{"formula": "RuNbO4", "sg": "I41md", "xc": "r2SCAN", "% change in a per 1% change in cell volume": 0.28, "axial strain εc (%) at a volume strain of 1%": 0.43}
{"formula": "In2CuAsTe2", "sg": "I-4m2", "xc": "r2SCAN+rVV10", "% change in a per 1% change in cell volume": 0.34, "axial strain εc (%) at a volume strain of 1%": 0.32}
{"formula": "Sn3PO4F3", "sg": "R3", "xc": "r2SCAN", "% change in a per 1% change in cell volume": 0.41, "axial strain εc (%) at a volume strain of 1%": 0.19}
{"formula": "ordered Sc0.125Al0.875N", "sg": "Cm", "xc": "r2SCAN", "% change in a per 1% change in cell volume": 0.40, "percent change in lattice parameter b per 1% change in volume": 0.30, "axial strain εc (%) at a volume strain of 1%": 0.35}
{"formula": "Mg3BN3", "sg": "P63/mmc", "xc": "r2SCAN", "% change in a per 1% change in cell volume": 0.36, "axial strain εc (%) at a volume strain of 1%": 0.27}
{"formula": "Mn5Fe intermetallic", "sg": "Cmmm", "xc": "r2SCAN", "% change in a per 1% change in cell volume": 0.44, "percent change in lattice parameter b per 1% change in volume": 0.28, "axial strain εc (%) at a volume strain of 1%": 0.28}
{"formula": "orthorhombic MnFeP", "sg": "Pnma", "xc": "r2SCAN", "% change in a per 1% change in cell volume": 0.49, "percent change in lattice parameter b per 1% change in volume": 0.34, "axial strain εc (%) at a volume strain of 1%": 0.17}
{"formula": "YSeO3F", "sg": "P2_1/m", "xc": "r2SCAN", "% change in a per 1% change in cell volume": 0.22, "percent change in lattice parameter b per 1% change in volume": 0.23, "axial strain εc (%) at a volume strain of 1%": 0.42}
{"formula": "AgCd2GaSe4", "sg": "I-42m", "xc": "r2SCAN+rVV10", "% change in a per 1% change in cell volume": 0.29, "axial strain εc (%) at a volume strain of 1%": 0.41}
{"formula": "NH4La(SO4)2", "sg": "P21/m", "xc": "r2SCAN", "% change in a per 1% change in cell volume": 0.27, "percent change in lattice parameter b per 1% change in volume": 0.33, "axial strain εc (%) at a volume strain of 1%": 0.47}
{"formula": "KCu4S3 (potassium copper sulfide)", "sg": "P4/mmm", "xc": "r2SCAN", "% change in a per 1% change in cell volume": 0.30, "axial strain εc (%) at a volume strain of 1%": 0.41}
{"formula": "YbPdGa2 intermetallic", "sg": "Cmcm", "xc": "r2SCAN", "% change in a per 1% change in cell volume": 0.17, "percent change in lattice parameter b per 1% change in volume": 0.37, "axial strain εc (%) at a volume strain of 1%": 0.45}
{"formula": "melilite-type FeBa2Ge2O7", "xc": "r2SCAN+U", "% change in a per 1% change in cell volume": 0.29, "axial strain εc (%) at a volume strain of 1%": 0.42}
{"formula": "HfCuGe2 (hafnium copper germanide)", "sg": "P4/nmm", "xc": "r2SCAN", "% change in a per 1% change in cell volume": 0.30, "axial strain εc (%) at a volume strain of 1%": 0.40}
{"formula": "β-VAgO3", "sg": "Cm", "xc": "r2SCAN", "% change in a per 1% change in cell volume": 0.69, "percent change in lattice parameter b per 1% change in volume": -0.02, "axial strain εc (%) at a volume strain of 1%": 0.38}
{"formula": "NiAs-type MoN", "sg": "P63/mmc", "xc": "r2SCAN", "% change in a per 1% change in cell volume": 0.38, "axial strain εc (%) at a volume strain of 1%": 0.23}
{"formula": "Ca4IrO6 (calcium iridium oxide)", "sg": "R-3c", "xc": "r2SCAN", "% change in a per 1% change in cell volume": 0.39, "axial strain εc (%) at a volume strain of 1%": 0.22}
{"formula": "YBO3", "sg": "Cmcm", "xc": "r2SCAN", "% change in a per 1% change in cell volume": 0.40, "percent change in lattice parameter b per 1% change in volume": 0.39, "axial strain εc (%) at a volume strain of 1%": 0.20}
{"formula": "Ir5B4 (iridium boride)", "sg": "P6_3/mmc", "xc": "r2SCAN", "% change in a per 1% change in cell volume": 0.24, "axial strain εc (%) at a volume strain of 1%": 0.51}
{"formula": "ordered MoSe0.5S1.5", "sg": "P-6m2", "xc": "r2SCAN+rVV10", "% change in a per 1% change in cell volume": 0.11, "axial strain εc (%) at a volume strain of 1%": 0.78}
{"formula": "Ti2O3 (titanium oxide)", "sg": "P-1", "xc": "r2SCAN+U", "% change in a per 1% change in cell volume": 0.06, "percent change in lattice parameter b per 1% change in volume": 0.27, "axial strain εc (%) at a volume strain of 1%": 0.47}
{"formula": "P2TeO7", "sg": "P-1", "xc": "r2SCAN+rVV10", "% change in a per 1% change in cell volume": 0.24, "percent change in lattice parameter b per 1% change in volume": 0.22, "axial strain εc (%) at a volume strain of 1%": 0.46}
{"formula": "calcium titanate-type Al2MgO4", "xc": "r2SCAN", "% change in a per 1% change in cell volume": 0.34, "percent change in lattice parameter b per 1% change in volume": 0.32, "axial strain εc (%) at a volume strain of 1%": 0.34}
{"formula": "Gd5Pb3", "sg": "P63/mcm", "xc": "r2SCAN", "% change in a per 1% change in cell volume": 0.29, "axial strain εc (%) at a volume strain of 1%": 0.43}